{"formula": "glassy InGaZnO4", "case": "Zn atom (neighbours O at 1.97, 1.97, 1.97 and 1.99 Å; nearest metal Ga at 2.95 Å; 2.4 Å from the defect) at interstitial H (charge +1; as a hydroxyl; nearest metals Ga at 2.3 Å, Zn at 2.4 Å, Zn at 2.6 Å, In at 2.8 Å and In at 2.8 Å)", "xc": "DFT-r2SCAN", "remark": "not checked against measurements; a learned potential made the glass; includes a lasting rearrangement of the glass; without the cell's charged background, about 0.2 eV higher per unit of positive charge; with the core hole its sign may differ", "initial-state zinc 1s core-electron binding energy minus its mean value in the film without defects [eV]": -0.14, "Zn 1s binding energy shift without final-state effects, relative to the same atom in the absence of the defect [eV]": -0.88}